[r²SCAN+D3(BJ)] BaSrTi2O6 (P4mm), +2.4% uniaxial strain along [100]: volume = 12.4 Å³/atom
[r²SCAN] orthorhombic TiVCo2Si2 (Pmn2_1), +1.5% (001) biaxial strain: volume = 12.5 Å³/atom